a-C-H-B-N (24 at.% H, 20 at.% B and 18 at.% N, balance C, mass density 3.118 g cm⁻³)
functional: r2SCAN+rVV10
remark: a learned potential made the glass; the glass is under strong stress
scalar pressure P: 49.7 GPa

a-Al–O (40 at.% Al and 60 at.% O), point defect S_O, mean over sites
functional: HSE06
remark: this method failed its lab check; a learned potential made the glass; the carrier often lies away from the defect; often metastable
(0/-1) level relative to the valence band maximum: 5.46 eV
(0/-1) level's depth below the conduction band minimum: 0.00 eV

amorphous hafnium yttrium oxynitride (Y/(Hf+Y) = 0.3, N/(N+O) = 0.4)
functional: r2SCAN+rVV10
remark: a learned potential made the glass; this method failed its lab check; its conductivities tend to be low
thermal conductivity (Allen-Feldman, 100 K): 0.414 W m-1 K-1
thermal conductivity (Allen-Feldman, 150 K): 0.553 W m-1 K-1
thermal conductivity (Allen-Feldman, 200 K): 0.655 W m-1 K-1
thermal conductivity (Allen-Feldman, 250 K): 0.729 W m-1 K-1
thermal conductivity (Allen-Feldman, 400 K): 0.847 W m-1 K-1
thermal conductivity (Allen-Feldman, 500 K): 0.883 W m-1 K-1

67SiO$_2$–26.6ZnO–6.4Al$_2$O$_3$ glass (mol%)
functional: r2SCAN+rVV10
remark: a learned potential made the glass
optical dielectric constant: 2.46
static dielectric constant: 5.87